Calculated properties

With HSE06 on r2SCAN geometries, we obtain for an In atom (bonded to 6 O; 3.63 Å from the defect) at interstitial H (charge -1; as a hydroxyl; nearest metals Zn at 2.3 Å, Ga at 2.3 Å, In at 2.5 Å, Ga at 2.8 Å and In at 2.8 Å) in a-InGaZnO4 model prepared by cooling at 3 K/ps (remark: such values missed their lab check, which had only other elements; a learned potential made the glass; it may ionize in a larger cell; metals trap two of the electrons, and in HSE06 such forms are almost never as stable as charge +1) an indium-115 quadrupolar coupling C_Q of -247 MHz.